Computed values

| crystal | space group | system | method | remark | result |
|---|---|---|---|---|---|
| AuIn5Se8 | P-42m | - | r2SCANh | - | calculated least direct gap 1.05 eV; density 5.81 g/cm³; energy above competing phases 21 meV/atom |
| Zn2GeSiN4 | P21 | (001) surface, against: GaN | r2SCAN+rVV10 | - | semilocal ionisation energy 6.51 eV; semilocal electron affinity 3.34 eV |
| NdZnPO | R-3m | - | r2SCAN+rVV10 | - | formation energy -2.05 eV per atom |
| HfMoC2 | R-3m | - | DFT (r2SCAN) | - | volume 11.3 Å³ per atom |
| Ba$_{3}$Ni$_{2}$O$_{6}$ | I4/mmm | - | DFT (r2SCAN) | - | shear modulus 51 GPa; Young's modulus 131 GPa |
| CuGaSiSe$_{4}$ | I$\bar{4}$ | - | hybrid DFT (HSE06) | - | calculated least direct gap 2.59 eV; calculated band gap with spin-orbit coupling 2.51 eV |
| Ca4Cu3Al | Cm | - | DFT (r2SCAN) | - | volume 25.0 Å³ per atom |
| Mg$_{3}$Co$_{3}$(AsO$_{4}$)$_{4}$(001) surface | P$\bar{1}$ | on: anion | r2SCAN+U | - | adsorption energy of CH3 on an anion 1.16 eV |
| Bi$_{3}$OTe$_{3}$(12$\bar{3}$1) surface | P6$_{3}$/m | - | r2SCAN+rVV10 | - | work function 4.16 eV |
| Nb$_{3}$Zn$_{3}$N(110) surface | Fd$\bar{3}$m | - | r2SCAN+rVV10 | - | surface energy 2.57 J/m² |
| columbite-type magnesium metavanadate | - | H interstitial | DFT (r2SCAN) | - | binding energy of one added H atom 0.41 eV; volume that one added H atom takes up 3.9 Å³; change of the cell's net moment with one H atom added 1 μB |
| Ba2VO4 | P21/c | (010) surface | DFT (r2SCAN) | - | surface energy 0.67 J/m² |
| CaNi$_{3}$ | R$\bar{3}$m | - | DFT-LDA | the magnetic order is undecided | largest atomic moment 0.26 μB; magnetisation 0.00 T; size of the spin polarisation at Fermi level 0.00 %; lead of parallel spins over the best other order -1 meV per magnetic atom |
| Sr$_{2}$Bi$_{2}$S$_{5}$(0001) surface | P$\bar{3}$m1 | - | r2SCAN+rVV10 | - | surface energy 0.14 J/m² |
| CsC$_{2}$N$_{5}$ | C2/c | Ca interstitial | DFT (r2SCAN) | - | voltage for one added Ca atom 0.26 V; volume that one added Ca atom takes up 66.5 Å³; change of the cell's net moment with one Ca atom added 2 μB |
| NbRh$_{3}$Al$_{2}$(0001) surface | P$\bar{3}$m1 | - | the study of adsorption in HSE06+D4 (starting from r2SCAN's structures) | at this coverage | adsorption energy of H by HSE06+D4 -0.14 eV; adsorption energy of H less that of S by HSE06+D4 1.29 eV |